Within ωB97X-D3(BJ), an intermediate of the gas-phase ligand exchange Ga(C2H5)3 + Ga(CH3)3 → Ga(C2H5)2(CH3) + Ga(C2H5)(CH3)2 (singlet, with both the old and the new bonds, off the path) is found to have a Ga-C distance (shorter bond that the reaction breaks) of 2.10 Å, a Ga-C Mayer bond order (shorter bond that the reaction breaks) of 0.70, a Ga-C distance (longer bond that the reaction breaks) of 2.11 Å, a Ga-C Mayer bond order (longer bond that the reaction breaks) of 0.69, a Ga-C distance (shorter bond that the reaction forms) of 2.32 Å and a Ga-C Mayer bond order (shorter bond that the reaction forms) of 0.39.